Simulation summary

| Compound | Symmetry | Method | Density of states N(E) averaged over approximately EF ± 0.2 eV [states/eV per atom] |
|---|---|---|---|
| Zr2SnS4Te2 | Cm | MS-PBEl | 0.199 |
| Zr2Ta2Ge3 | C2/m | PBEsol | 0.436 |
| Ba6AlSbP | P-6 | PBEsol | 0.768 |
| Nb3Cr5 | Im-3m | HSE06 | 0.446 |